Simulation summary

Formula  System  Functional  Remark  ETS(covered) − ETS(clean), both relative to the gas phase [eV]
the reaction Rh(EtCp)(CO)2* → Rh(cyclo[C(CHCH3)CHCHCHCH])(CO)2* + H* on Rh(111) precovered with 1.3 (EtCp) per nm²  1.57 nm² cell  r2SCAN+rVV10//rev-vdW-DF2  the same calculation in rev-vdW-DF2 missed its lab check on clean surfaces' barriers; the slab's lower magnetic state isn't used; the clean surface's value is doubtful  -0.02
reaction CoCp2* → Co(cyclo[CCHCHCHCH])(Cp)* + H* on Co/Si-terminated CoSi(100) precovered with 6.4 Cl per nm²  lateral cell area: 1.56 nm²  RPBE//rev-vdW-DF2  it binds differently on the clean surface  0.46
SiH3Cl* dissociation into SiH3* and Cl* on Si-terminated Mo3Si(110) with 5.9 preadsorbed I atoms per nm²  lateral cell area: 1.35 nm²  RPBE//rev-vdW-DF2  it binds differently on the clean surface  3.03
the reaction HCOOH* → HCOO* + H* on Ru(0001) precovered with 1.3 dmbd per nm²  1.59 nm² cell, dmbd: 2,3-dimethylbutadiene  optB88-vdW//rev-vdW-DF2  the same calculation in rev-vdW-DF2 missed its lab check on clean surfaces' barriers; the clean surface's cell may differ in width  -0.10
the reaction chd* → cyclo[CH2CHCHCHCHCH]* + H* on Mo(110) precovered with 10.7 F per nm²  1.12 nm² cell, chd: 1,3-cyclohexadiene  optB88-vdW//rev-vdW-DF2  the same calculation in rev-vdW-DF2 missed its lab check on clean surfaces' barriers; the layer has a lower arrangement that the search missed; the layer rearranges into a higher form than its reference, and a lower one may exist  0.40
SiHCl3* → SiHCl2* + Cl* step on a RhSi(011) surface (MnP type, b < a < c) terminated by Si and precovered with 12.6 Si atoms per nm²  lateral cell area: 1.58 nm²  optB88-vdW//rev-vdW-DF2  the same calculation in rev-vdW-DF2 missed its lab check on clean surfaces' barriers; the search may have missed a lower arrangement of the layer; the clean surface's value is doubtful; the saddle is mainly another motion than the bond's breaking; it binds differently on the clean surface  0.26
the reaction Al(CH3)2Cl* → Al(CH3)Cl* + CH3* on Al/Rh-terminated RhAl(110) precovered with 7.9 CH3 per nm²  1.01 nm² cell  optB88-vdW//rev-vdW-DF2  the same calculation in rev-vdW-DF2 missed its lab check on clean surfaces' barriers; it binds differently on the clean surface  3.64
the reaction Ir(EtCp)(CO)2* + O* → Ir(EtCp)(CO)* + CO2* on Ir(111) precovered with 7.4 O per nm²  1.61 nm² cell  r2SCAN+rVV10//rev-vdW-DF2  the same calculation in rev-vdW-DF2 missed its lab check on clean surfaces' barriers; the clean surface's cell may differ in width; the clean surface's value is doubtful; it binds differently on the clean surface  3.48
reaction NiCp(NO)* → Ni(cyclo[CCHCHCHCH])(NO)* + H* on Si-terminated NiSi2(111) precovered with 7.8 H per nm²  lateral cell area: 1.15 nm²  optB88-vdW//rev-vdW-DF2  the same calculation in rev-vdW-DF2 missed its lab check on clean surfaces' barriers; the surface itself rearranges; the layer rearranges into a higher form than its reference, and a lower one may exist; it binds differently on the clean surface  1.37